{"compound": "Be4MgTe5", "space_group": "#119", "method": "mBJ", "absorption edge at α = 10 μm⁻¹ [eV]": 4.090, "589 nm reflectivity [%]": 20.65, "optical constant n at 589 nm": 2.666, "imaginary part of the refractive index at 589 nm": 0.000, "optical constant n at 193 nm": 1.726, "imaginary part of the refractive index at 193 nm": 2.961}
{"compound": "YbFCl", "space_group": "#129", "system": "pressure: 6 GPa", "method": "r2SCAN", "absorption edge at α = 10 μm⁻¹ [eV]": 8.175, "589 nm reflectivity [%]": 8.574, "optical constant n at 589 nm": 1.828, "imaginary part of the refractive index at 589 nm": 0.000, "optical constant n at 193 nm": 2.091, "imaginary part of the refractive index at 193 nm": 0.001}
{"compound": "AuS2TaO7", "space_group": "Cmcm", "system": "on the lattice of AgS2TaO7", "method": "GW (G0W0 from PBE)", "absorption edge at α = 10 μm⁻¹ [eV]": 4.917, "589 nm reflectivity [%]": 11.22, "optical constant n at 589 nm": 2.007, "imaginary part of the refractive index at 589 nm": 0.000, "optical constant n at 193 nm": 2.773, "imaginary part of the refractive index at 193 nm": 0.690}
{"compound": "C4Se6", "space_group": "#14", "method": "DD-RSH-CAM+SOC", "absorption edge at α = 10 μm⁻¹ [eV]": 2.447, "589 nm reflectivity [%]": 25.93, "optical constant n at 589 nm": 3.075, "imaginary part of the refractive index at 589 nm": 0.003, "optical constant n at 193 nm": 1.993, "imaginary part of the refractive index at 193 nm": 0.856}
{"compound": "LaLuTa2N4O2", "space_group": "#42", "method": "mBEEF", "absorption edge at α = 10 μm⁻¹ [eV]": 1.968, "589 nm reflectivity [%]": 32.69, "optical constant n at 589 nm": 3.568, "imaginary part of the refractive index at 589 nm": 0.581, "optical constant n at 193 nm": 2.184, "imaginary part of the refractive index at 193 nm": 1.233}
{"compound": "SrAsH", "space_group": "#160", "system": "(0001) plane strained biaxially by +1.5%", "method": "WC", "absorption edge at α = 10 μm⁻¹ [eV]": 1.806, "589 nm reflectivity [%]": 32.77, "optical constant n at 589 nm": 3.463, "imaginary part of the refractive index at 589 nm": 0.828, "optical constant n at 193 nm": 1.493, "imaginary part of the refractive index at 193 nm": 1.927}
{"compound": "cesium lead iodide", "space_group": "#63", "system": "(001) plane strained biaxially by +1.6%", "measured": "unstrained CsPbI3 (phase not stated): refractive index = 2.46 (at 435 nm)", "method": "MS2", "absorption edge at α = 10 μm⁻¹ [eV]": 2.785, "589 nm reflectivity [%]": 17.93, "optical constant n at 589 nm": 2.469, "imaginary part of the refractive index at 589 nm": 0.000, "optical constant n at 193 nm": 1.835, "imaginary part of the refractive index at 193 nm": 0.651}
{"compound": "cubic perovskite lead zirconate", "measured": "PbZrO3 (Pbam): refractive index = 2.16 (at 589 nm, least principal value)", "method": "GW (G0W0 from r2SCAN)", "absorption edge at α = 10 μm⁻¹ [eV]": 3.788, "589 nm reflectivity [%]": 19.21, "optical constant n at 589 nm": 2.560, "imaginary part of the refractive index at 589 nm": 0.000, "optical constant n at 193 nm": 2.581, "imaginary part of the refractive index at 193 nm": 1.656}
{"compound": "NaGaTe2", "space_group": "#115", "system": "(001) plane strained biaxially by +1%", "method": "PBE0", "absorption edge at α = 10 μm⁻¹ [eV]": 3.443, "589 nm reflectivity [%]": 19.20, "optical constant n at 589 nm": 2.555, "imaginary part of the refractive index at 589 nm": 0.104, "optical constant n at 193 nm": 2.448, "imaginary part of the refractive index at 193 nm": 1.613}
{"compound": "TlAlPo2", "space_group": "#140", "system": "(001) plane strained biaxially by +1.5%", "method": "PBEsol", "absorption edge at α = 10 μm⁻¹ [eV]": 1.404, "589 nm reflectivity [%]": 49.45, "optical constant n at 589 nm": 5.047, "imaginary part of the refractive index at 589 nm": 1.835, "optical constant n at 193 nm": 0.873, "imaginary part of the refractive index at 193 nm": 2.171}
{"compound": "Cs2MgZnAg2S4", "space_group": "#21", "method": "MGGAC", "absorption edge at α = 10 μm⁻¹ [eV]": 3.933, "589 nm reflectivity [%]": 13.48, "optical constant n at 589 nm": 2.161, "imaginary part of the refractive index at 589 nm": 0.000, "optical constant n at 193 nm": 1.774, "imaginary part of the refractive index at 193 nm": 1.286}
{"compound": "thortveitite-type magnesium pyroarsenate", "method": "HSE06", "absorption edge at α = 10 μm⁻¹ [eV]": 6.553, "589 nm reflectivity [%]": 6.717, "optical constant n at 589 nm": 1.700, "imaginary part of the refractive index at 589 nm": 0.000, "optical constant n at 193 nm": 2.027, "imaginary part of the refractive index at 193 nm": 0.128}
{"compound": "KFeF6", "space_group": "#148", "method": "DD-r2SCANH", "remark": "doubtful: the result may have an error that comes from the set-up or the analysis", "absorption edge at α = 10 μm⁻¹ [eV]": 5.498, "589 nm reflectivity [%]": 5.679, "optical constant n at 589 nm": 1.626, "imaginary part of the refractive index at 589 nm": 0.000, "optical constant n at 193 nm": 1.275, "imaginary part of the refractive index at 193 nm": 1.073}
{"compound": "oxygen", "space_group": "#136", "system": "pressure: 2 GPa", "measured": "O2 (solid) at ambient pressure: refractive index = 1.25 (4 K)", "method": "rev-vdW-DF2", "absorption edge at α = 10 μm⁻¹ [eV]": 5.588, "589 nm reflectivity [%]": 4.348, "optical constant n at 589 nm": 1.527, "imaginary part of the refractive index at 589 nm": 0.000, "optical constant n at 193 nm": 2.079, "imaginary part of the refractive index at 193 nm": 0.989}
{"compound": "KBa2O6I", "space_group": "#148", "method": "PBEsol", "absorption edge at α = 10 μm⁻¹ [eV]": 4.317, "589 nm reflectivity [%]": 11.61, "optical constant n at 589 nm": 2.034, "imaginary part of the refractive index at 589 nm": 0.000, "optical constant n at 193 nm": 2.557, "imaginary part of the refractive index at 193 nm": 0.519}
{"compound": "MgSnSi2O7", "space_group": "#5", "system": "with the lattice vectors of MgTiSi2O7", "method": "HSE06", "absorption edge at α = 10 μm⁻¹ [eV]": 7.206, "589 nm reflectivity [%]": 6.188, "optical constant n at 589 nm": 1.662, "imaginary part of the refractive index at 589 nm": 0.000, "optical constant n at 193 nm": 1.884, "imaginary part of the refractive index at 193 nm": 0.040}
{"compound": "InBiSb2S3Te3", "space_group": "#6", "method": "mTASK", "remark": "doubtful", "absorption edge at α = 10 μm⁻¹ [eV]": 1.553}
{"compound": "HRhS2", "space_group": "Pmn21", "method": "rev-vdW-DF2", "absorption edge at α = 10 μm⁻¹ [eV]": 0.912, "589 nm reflectivity [%]": 34.48, "optical constant n at 589 nm": 3.255, "imaginary part of the refractive index at 589 nm": 1.329, "optical constant n at 193 nm": 1.691, "imaginary part of the refractive index at 193 nm": 1.188}
{"compound": "CaAg2S2", "space_group": "#164", "system": "pressure: 10 GPa", "method": "PBEsol", "absorption edge at α = 10 μm⁻¹ [eV]": 2.889, "589 nm reflectivity [%]": 26.60, "optical constant n at 589 nm": 3.102, "imaginary part of the refractive index at 589 nm": 0.278, "optical constant n at 193 nm": 2.042, "imaginary part of the refractive index at 193 nm": 1.649}
{"compound": "Cs2TlRhF6", "space_group": "#225", "method": "PBEsol", "absorption edge at α = 10 μm⁻¹ [eV]": 3.148, "589 nm reflectivity [%]": 11.22, "optical constant n at 589 nm": 2.007, "imaginary part of the refractive index at 589 nm": 0.027, "optical constant n at 193 nm": 1.952, "imaginary part of the refractive index at 193 nm": 1.078}
{"compound": "CdHgTiSe4", "space_group": "#82", "method": "r2SCAN", "absorption edge at α = 10 μm⁻¹ [eV]": 1.896, "589 nm reflectivity [%]": 36.17, "optical constant n at 589 nm": 3.783, "imaginary part of the refractive index at 589 nm": 0.910, "optical constant n at 193 nm": 1.860, "imaginary part of the refractive index at 193 nm": 1.321}
{"compound": "AuCN", "space_group": "P6mm", "method": "r2SCAN+D3(BJ)", "absorption edge at α = 10 μm⁻¹ [eV]": 1.922, "589 nm reflectivity [%]": 23.47, "optical constant n at 589 nm": 2.763, "imaginary part of the refractive index at 589 nm": 0.531, "optical constant n at 193 nm": 2.172, "imaginary part of the refractive index at 193 nm": 1.151}
{"compound": "La2Si2O7", "space_group": "C2/m", "system": "at 10 GPa", "measured": "La2Si2O7 (phase not stated) at ambient pressure: refractive index = 1.762 (at 589 nm, greatest principal value)", "method": "GW (G0W0 from HSE06)", "absorption edge at α = 10 μm⁻¹ [eV]": 8.117, "589 nm reflectivity [%]": 7.316, "optical constant n at 589 nm": 1.742, "imaginary part of the refractive index at 589 nm": 0.000, "optical constant n at 193 nm": 1.935, "imaginary part of the refractive index at 193 nm": 0.000}
{"compound": "Ca3In2O6", "space_group": "#139", "system": "with the lattice vectors of Sr3In2O6", "method": "r2SCAN+rVV10", "absorption edge at α = 10 μm⁻¹ [eV]": 3.866, "589 nm reflectivity [%]": 13.46, "optical constant n at 589 nm": 2.159, "imaginary part of the refractive index at 589 nm": 0.005, "optical constant n at 193 nm": 2.159, "imaginary part of the refractive index at 193 nm": 1.060}